{"formula": "ordered GaP0.75Sb0.25", "sg": "P-43m", "xc": "HSE", "calculated E_g [eV]": 1.10}
{"formula": "Co4Ti3Al", "sg": "Im-3m", "xc": "PBEsol+SOC", "density of states within about 0.2 eV of the Fermi energy [states/eV per atom]": 0.857, "maximum site-projected spin moment [Bohr magnetons]": 0.638, "largest absolute orbital contribution to an atom's magnetic moment [Bohr magnetons]": 0.021}